First-principles data

Formula  Space group  Theory  Remark  E_form [eV atom⁻¹]  lab value
V2C  P-3m1  RPA@r2SCAN  -  -0.50  V2C (phase not stated): formation enthalpy = -147.5 kJ/mol (298 K)
polar orthorhombic zirconium dioxide  -  PBEsol  -  -3.55  ZrO2 (monoclinic, P21/c): formation enthalpy = -1100.6 kJ/mol (298 K)
Cu3FeTi4  No. 123  LDA  doubtful: it includes the strain energy of another functional's geometry  -0.13  -
LiNbRhTl  F-43m  MACE-MPA-0 (machine-learned potential)  -  -0.16  -
Hg5Mg5SrBa  No. 47  AM05  doubtful: it includes the strain energy of another functional's geometry  -0.40  -
Hg2SnSTe2  No. 44  r²SCAN  -  -0.15  -
BeSiAs2  Amm2  revTPSS  -  -0.14  -
Cd3Hg2S3Se2  No. 44  r²SCAN  -  -0.54  -
Ni5Fe3Mn2  No. 123  r²SCAN  doubtful: it relaxed to a cell whose proportions differ from the given one's by over 8%  -0.13  -
In8Pd  No. 139  PBEsol  -  -0.04  -
TiSHCl  No. 160  LDA  doubtful: it includes the strain energy of another functional's geometry  -1.34  -
RhCa2  No. 225  r²SCAN  -  -0.23  -
Cu3V  No. 225  rev-vdW-DF2  -  0.16  -
Bi2NiHf6  No. 189  PBEsol  -  -0.32  -
CoRuTa2  No. 123  SCAN  doubtful: it includes the strain energy of another functional's geometry  -0.33  -
AuBa2N  No. 160  HSE06  doubtful: it includes the strain energy of another functional's geometry  -0.53  -
InCuAg2S4  No. 39  PET-OMat-S (machine-learned potential)  -  -0.22  -
Sn5STe4  No. 166  WC  doubtful: it includes the strain energy of another functional's geometry  -0.37  -
CoSr2AsO6  No. 87  r²SCAN  not the ground state  -2.19  -
AlY2Si  No. 38  r²SCAN  -  -0.75  -
CrZnF6  No. 148  r2SCAN+rVV10  -  -2.72  -
PdCs2F3Br  No. 38  MS2  doubtful: it includes the strain energy of another functional's geometry  -1.93  -
TaNbCo3Cu  R3m  PBEsol  -  -0.12  -
In3Sr  No. 221  WC  -  -0.38  -
C2H10N2S5  No. 18  vdW-DF2  doubtful: it includes the strain energy of another functional's geometry  -0.15  -
Al4Zn3LiCa2  No. 115  rVV10+SOC  doubtful: it includes the strain energy of another functional's geometry  -0.24  -
Bi2OS2  No. 14  PBEsol  -  -0.67  -
Hf2BiScBa2O9  No. 65  r²SCAN  -  -3.25  -
Li5PO  No. 123  MACE-MPA-0 (machine-learned potential)  -  -1.05  -
CoIr2Nb  No. 40  LDA  doubtful: it includes the strain energy of another functional's geometry  -0.49  -
C22H24Te4  P-1  SevenNet-l3i5+D3(BJ) (machine-learned potential)  -  0.02  -
Al2Ni3PdTa2  No. 156  RPA@r2SCAN  -  -0.42  -